Compound; Symmetry; System; Method; Remark; Result
ThTeF2; Pmmn; -; SevenNet-l3i5 (machine-learned potential); doubtful: it relaxed to a cell whose proportions differ from the given one's by over 8%; lowest zone-centre optic mode frequency (negative when imaginary) 44.78 cm⁻¹
Ni3Co2Ru2; Cmmm; -; SevenNet-0 (machine-learned potential); -; lowest zone-centre optic mode frequency (negative when imaginary) -79.80 cm⁻¹
Mo4Cr; I4/m; -; PET-OMat-S (machine-learned potential); -; lowest zone-centre optic mode frequency (negative when imaginary) 146.6 cm⁻¹
CuLaGe; P-6m2; +1.5% (0001) biaxial strain; WC; -; lowest zone-centre optic mode frequency (negative when imaginary) 95.03 cm⁻¹
IrNi6Ag; P4/mmm; -; SevenNet-0 (machine-learned potential); -; lowest zone-centre optic mode frequency (negative when imaginary) 99.74 cm⁻¹
Sc2GeO4; Fd-3m; -; SevenNet-0 (machine-learned potential); -; lowest zone-centre optic mode frequency (negative when imaginary) -109.1 cm⁻¹
K2Zn3Cd5P2As4; Fmm2; -; SevenNet-0 (machine-learned potential); -; lowest zone-centre optic mode frequency (negative when imaginary) -69.49 cm⁻¹
Ta8Si; I4/mmm; -; PET-OMat-S (machine-learned potential); -; lowest zone-centre optic mode frequency (negative when imaginary) 59.75 cm⁻¹
AtIBr2; Cmc21; -; rVV10; -; lowest zone-centre optic mode frequency (negative when imaginary) 21.72 cm⁻¹
NiRuVSi3; Pmm2; -; MACE-MPA-0 (machine-learned potential); -; lowest zone-centre optic mode frequency (negative when imaginary) 111.1 cm⁻¹
Al4InIr5; P4/mmm; -; PBEsol; -; lowest zone-centre optic mode frequency (negative when imaginary) 49.26 cm⁻¹
Ni4PtMn2Fe; Pmmm; -; PET-OMat-S (machine-learned potential); not the ground state; lowest zone-centre optic mode frequency (negative when imaginary) 115.9 cm⁻¹
Pd2PtCo; I-4m2; -; PET-OMat-S (machine-learned potential); -; lowest zone-centre optic mode frequency (negative when imaginary) 115.0 cm⁻¹
MgAu2SiS3Se; Cm; -; PBEsol; -; "lowest zone-centre optic mode frequency (negative when imaginary) 26.55 cm⁻¹; onset of the high-absorption region (α ≥ 10/μm) 2.028 eV; 589 nm reflectivity 31.93 %; real part of the complex refractive index at 589 nm 3.517; extinction coefficient at 589 nm 0.513; real part of the complex refractive index at 193 nm 2.131"
Ga3Co2V3; P-62m; -; PET-OMat-S (machine-learned potential); -; lowest zone-centre optic mode frequency (negative when imaginary) 122.1 cm⁻¹
AlPtCuTi; F-43m; -; SevenNet-0 (machine-learned potential); doubtful: it relaxed to a cell whose proportions differ from the given one's by over 8%; lowest zone-centre optic mode frequency (negative when imaginary) 68.77 cm⁻¹
Zr2HfN; Immm; -; PBEsol; -; lowest zone-centre optic mode frequency (negative when imaginary) 129.6 cm⁻¹
NbTa3Zr2N2; P4mm; -; PET-OMat-S (machine-learned potential); -; lowest zone-centre optic mode frequency (negative when imaginary) 67.53 cm⁻¹
Co2In; C2/m; -; MACE-MPA-0 (machine-learned potential); -; lowest zone-centre optic mode frequency (negative when imaginary) 66.99 cm⁻¹
Y2ScAlO6; R-3; -0.8% uniaxial strain along [0001]; PBEsol; -; "lowest zone-centre optic mode frequency (negative when imaginary) 120.9 cm⁻¹; direction-averaged optical dielectric constant 4.522; mean long-wavelength refractive index 2.127; linear birefringence (e-ray index minus o-ray index) -0.131"
AuTl5O2Se; P4/mmm; -; MACE-MPA-0 (machine-learned potential); -; lowest zone-centre optic mode frequency (negative when imaginary) -144.6 cm⁻¹
Cu2Au7; P-31m; -; EAM (force field); -; lowest zone-centre optic mode frequency (negative when imaginary) 45.62 cm⁻¹
vacancy-ordered double perovskite Cs2TeI6; -; -; r²SCAN; -; "lowest zone-centre optic mode frequency (negative when imaginary) 12.91 cm⁻¹; direction-averaged optical dielectric constant 4.794; mean long-wavelength refractive index 2.190; linear birefringence (e-ray index minus o-ray index) 0.000"
SnGe12C3; Pm; -; PET-OMat-S (machine-learned potential); -; lowest zone-centre optic mode frequency (negative when imaginary) 30.63 cm⁻¹
LiCaSeF; P4/nmm; -; WC; -; lowest zone-centre optic mode frequency (negative when imaginary) 90.08 cm⁻¹
OsTa5; Cmmm; -; MACE-MPA-0 (machine-learned potential); -; lowest zone-centre optic mode frequency (negative when imaginary) 93.88 cm⁻¹
BiAg4; C2/m; -; PET-MAD-S 1.6 (machine-learned potential); -; lowest zone-centre optic mode frequency (negative when imaginary) 60.96 cm⁻¹
Zr3Si5C8; P3m1; -; SevenNet-l3i5 (machine-learned potential); -; lowest zone-centre optic mode frequency (negative when imaginary) 31.29 cm⁻¹
GaInMgSiO6; R3; -; MACE-MPA-0 (machine-learned potential); -; lowest zone-centre optic mode frequency (negative when imaginary) 159.3 cm⁻¹
Rh2Pt7; P-31m; -; PBEsol; -; lowest zone-centre optic mode frequency (negative when imaginary) 78.41 cm⁻¹
PtCo2PdNi4; P-4m2; -; SevenNet-l3i5 (machine-learned potential); -; lowest zone-centre optic mode frequency (negative when imaginary) 90.62 cm⁻¹
Cd3Ag4MgCa2; P-4m2; -; HSE06; -; lowest zone-centre optic mode frequency (negative when imaginary) 37.81 cm⁻¹